Q: What does r²SCAN give for O-deficient orthorhombic Pca2_1 HfO2 with uncompensated vacancies on 3.12% of the O sites (stress-free, Hf32O62 cell, single domain, axis 1 the long one and 3 along the polarization as counted from fluorite) (remark: not checked against measurements)?
A: The elastic stiffness coefficient c44 (Voigt notation) is 96 GPa, the elastic stiffness coefficient c55 (Voigt notation) is 93 GPa and the elastic stiffness coefficient c66 (Voigt notation) is 136 GPa.

Q: What does ωB97M-V//r2SCAN+rVV10 give for the reaction SiHCl(g) → SiHCl* (addition to dangling bonds; the Si atom bridges the two sites) at an atom of a step's edge and a top atom bonded to it (bare C and bare Si) on stepped (0001) surface of 4H-SiC (bilayer step height), all other surface sites capped by H (2.62 nm² cell) (remark: not checked against measurements)?
A: The ΔE_rxn from the separated reactants to the product is -2.90 eV.

Task: estimate the PW6B95-D3(BJ)//ωB97X-D3(BJ) result for the bimolecular gas-phase exchange RhH(CO)4 + SiH2Cl2 → RhCl(CO)4 + SiH3Cl (remark: not checked against measurements; part of the path wasn't followed, so the barrier may be higher).
Answer: enthalpy barrier at 298 K with respect to the free reactants on the singlet potential energy surface 127.0 kJ/mol

Task: estimate the r2SCAN-D4//PBE0-D3(BJ) result for the gas-phase reaction Mo(O)H4 → Mo(O)H3 + H (remark: not checked against measurements; a structure keeps a stray imaginary mode).
Answer: BDE_298 259.3 kJ/mol

Task: estimate the HSE06 on r2SCAN geometries result for a Ga atom (neighbours O at 1.86, 1.88 and 1.90 Å; nearest metal Ga at 3.11 Å; 1.95 Å from the defect) with the most spin in its sphere at an O vacancy (charge +1; the missing O was bonded to 3 Ga; nearest metals Ga at 1.8 Å, Ga at 2.0 Å, Ga at 2.5 Å, In at 3.4 Å and Ga at 3.9 Å) in amorphous In-Ga-O with In:Ga = 1:1 (remark: a learned potential made the glass; it may ionize in a larger cell; this form is never the stable one in HSE06).
Answer: site-projected s spin magnetisation (PAW sphere) 0.162 electrons, p-electron spin moment of the atom within its PAW sphere 0.109 electrons and d component of the site-projected spin magnetisation (PAW sphere) 0.003 electrons

Q: What does r²SCAN give for an O atom (bonded to 2 In, 1 Ga and 1 Zn at 1.89 to 2.37 Å) in amorphous In-Ga-Zn oxide (In:Ga:Zn = 4:1:1) (defect-free, quenched sample 2) (remark: such values missed their lab check; a learned potential made the glass)?
A: The C_Q (e²qQ/h) of ¹⁷O is 1.00 MHz and the electric field gradient asymmetry parameter is 0.86.

Q: What does LC-ωPBE-D3(BJ)/SMD//B3LYP-D4 give for the aqueous cleavage of the Ge-O bond of Ge(OH)3-OSiH3 (a cluster model of SiGe's oxide) by NH2OH (by its O) (3 further explicit waters, etchant at 1 mol/L, an alternative to the lowest path found, associative path) (remark: this method missed its lab check)?
A: The activation free energy at 25 °C (largest rise from the reactants or any earlier minimum) is 64.0 kJ/mol.

Task: estimate the RPBE-D3//r2SCAN+rVV10 result for N2 adsorbed on hydroxylated monoclinic HfO2(-111), with 2.3 terminal OH, 2.3 bridging OH and 2.3 H2O per nm² (coverage 0.76 per nm², intact) (remark: not checked against measurements).
Answer: Ead (negative values indicate attraction to the surface) -0.15 eV

Task: estimate the rev-vdW-DF2//r2SCAN+rVV10 result for the reaction MoO2Cl2 → MoO2Cl* + Cl* at a full inhibitor layer of butylphosphonic acid (bound by BuPO3H2 → PC4H10O3* + ½ H2; 5.7 per nm²), less one molecule per cell, on bare Ru(0001) slab (1.57 nm² cell) (remark: not checked against measurements; the reference layer relaxed to a lower form).
Answer: final-state energy with products adsorbed, relative to reactants at infinite separation -1.81 eV

Q: What does rev-vdW-DF2//r2SCAN+rVV10 give for the reaction Mo(CO)3(cht·H)* + H2 → MoH(CO)3(cht·H)* + H* (with that H on an atom that held the fragment) on amorphous SiO2 with 4.1 OH per nm², carrying the product of O-H* + Mo(cht)(CO)3 → O-Mo(CO)3(cht·H)* (1.45 nm² cell) (remark: not checked against measurements; a product has no bond to the surface, and might desorb; one patch of a glass that a learned potential made; other bonds change too; the reference surface relaxed to a lower form; the slab has a lower form)?
A: The final-state energy with products adsorbed, relative to reactants at infinite separation is 0.15 eV.

Task: estimate the r²SCAN result for a Zn_Si center in β-Si3N4 (P63/m, #176) (net spin 1 μB at charge -1 and 0 μB at charge -2) (remark: from an extrapolated curve; such barriers missed their lab check, and real ones can be far lower).
Answer: ΔEb for hole capture, q = -2 (classical, from potential energy curves along the configuration coordinate) 0.19 eV and Marcus barrier height for hole trapping at the defect with charge -2 0.07 eV

Task: estimate the ωB97M-V//ωB97X-D3(BJ) result for the formation of Pt(C2H5)Cl2I(CO) from PtCl2(CO) and CH3CH2I by gas-phase oxidative addition.
Answer: Eckart transmission coefficient for the highest-energy transition state at 100 °C 1, Eckart transmission coefficient for the highest-energy transition state at 200 °C 1, Eckart transmission coefficient for the highest-energy transition state at 300 °C 1 and Eckart transmission coefficient for the highest-energy transition state at 400 °C 1

Q: What does CCSD(T)//ωB97X-D3(BJ) give for the gas-phase dissociative ionization e⁻ + nHexNH2 → CH3CH2CH2CH2CH2CH2 + NH2⁺ + 2 e⁻ (parent molecule: hexylamine)?
A: The thermodynamic threshold (T = 0 K) is 14.73 eV.

Q: What does optB88-vdW//rev-vdW-DF2 give for Mo(CO)2* dissociation into Mo(CO)* and CO* on N-precovered Mo(110) (10.7 N/nm²) (1.12 nm² cell) (remark: this method puts whole depositions too far uphill; the surface itself rearranges; the layer has a lower arrangement that the search missed)?
A: The reaction energy E_rxn, non-interacting separate adsorbates is -0.48 eV.

Q: What does PBEsol on HSE06 geometries give for the (Sn_Ga + V_Zn) complex in monoclinic InGaZnO4 (P2/m, #10) (Ga and Zn ordered in rows, charge 0, spin 1/2, about C1 symmetry, nucleus: In with 6 O at 2.13 to 2.21 Å, 2.2 Å from the atom with the most spin) (remark: this charge is never the stable one; the isotropic part lacks core polarization)?
A: The Fermi contact hyperfine parameter a of ¹¹⁵In is -114 MHz and the ¹¹⁵In anisotropic HF coupling A_aniso (A∥ = A_iso + 2A_aniso) is -0.85 MHz.

Q: What does scalar-relativistic r2SCAN give for an isolated pair of neutral Ga and Pt atoms (lowest electronic state found)?
A: The energy of the highest occupied orbital at an internuclear distance of 1.4 Å is -4.73 eV, the energy of the highest occupied orbital at an internuclear distance of 1.5 Å is -4.87 eV, the energy of the highest occupied orbital at an internuclear distance of 1.6 Å is -4.99 eV, the energy of the highest occupied orbital at an internuclear distance of 1.8 Å is -5.17 eV and the energy of the highest occupied orbital at an internuclear distance of 2 Å is -5.22 eV.

Q: What does r2SCAN+rVV10 give for tetragonal (P42/nmc) HfO2 with Dy on 18.8% of the cation sites and compensating vacancies on 4.69% of the O sites (stress-free, one quasi-random Hf26Dy6O61 cell) (remark: the tetragonal cell is distorted, and is tetragonal only on average; nearer to cubic than to tetragonal)?
A: The average transverse effective charge Z*T of Dy is 3.98 e, the average transverse effective charge Z*T of Hf is 5.21 e and the average transverse effective charge Z*T of O is -2.61 e.

Q: What does ωB97X-D3(BJ) give for gaseous ScCp3⁺ (doublet, cation of: tris(cyclopentadienyl)scandium)?
A: The Sc partial atomic charge (Hirshfeld) is 0.41 e, the Hirshfeld charge of each Cp ring is 0.20 e, the Hirshfeld ρs(Sc) is -0.07 and the Hirshfeld spin population on each cyclopentadienyl ligand is 0.36.

Q: What does RPBE//rev-vdW-DF2 give for Ti(N(CH3)2)4 adsorbed on Si-terminated C54-TiSi2(111) precovered with 8.8 Si per nm² (1.82 nm² cell) (remark: the same calculation in rev-vdW-DF2 missed its lab check on clean surfaces; the search may have missed a lower arrangement of the layer)?
A: The adsorption energy, with more negative values meaning stronger binding is 0.17 eV.

Q: What does RPBE//rev-vdW-DF2 give for AlHCp adsorbed on Al/Sc-terminated Al3Sc(111) (remark: the same calculation in rev-vdW-DF2 missed its lab check)?
A: The formation energy (reference species: Al(s), CH4(g), H2(g)) is 5.91 eV.

Q: What does r2SCAN+rVV10 give for benzaldehyde adsorbed on Si(100)-(2×1), with one OH and one H on each dimer, and every OH on the same side of the row (coverage 0.85 per nm², intact) (remark: at best metastable, as a reacted form is lower in r2SCAN+rVV10)?
A: The E_def(surface) is 0.25 eV, the deformation energy of the adsorbate is 0.04 eV, the interaction energy between the distorted adsorbate and distorted surface is -1.16 eV and the adsorption energy contribution from nonlocal vdW correlation is -0.33 eV.

Task: estimate the r2SCAN+rVV10 result for a free-standing ZrO2 slab (parent phase: polar orthorhombic Pca21, orientation: (111), cation layers: 5) (polar axis c, with 1 × (OH⁻ added on the positive face and H⁺ added on the negative face) per 46 Å² cell) (remark: the same calculation in HSE06 missed its lab check; sensitive to the arrangement of H; the k-mesh can miss a band edge).
Answer: IE from the bulk valence band edge (P⁺ face) 6.85 eV and bulk-referenced ionization potential of the negatively polarized surface 6.47 eV

Q: What does r2SCAN+rVV10//rev-vdW-DF2 give for the reaction CH2NH* → CH2* + NH* on Ru/Si-terminated CsCl-type RuSi(110) (remark: not checked against measurements)?
A: The reaction energy E_rxn, non-interacting separate adsorbates is -0.11 eV.

Task: estimate the PBEsol on r2SCAN+rVV10 geometries result for Nd/F co-substituted anatase TiO2 with 1 Nd on the Ti sublattice and 1 F on the O sublattice per 8 f.u. (lowest arrangement found, stress-free, space group Cm, the ideal anatase cell's axes a ≤ b) (remark: not checked against measurements; its symmetry isn't settled).
Answer: mean O Born charge Z* parallel to a -2.77 e, average Born effective charge of O along the b axis -3.22 e, mean Born effective charge Z*cc of O -2.81 e, mean F Born charge Z* parallel to a -3.56 e, average Born effective charge of F along the b axis -0.90 e and mean Born effective charge Z*cc of F -0.88 e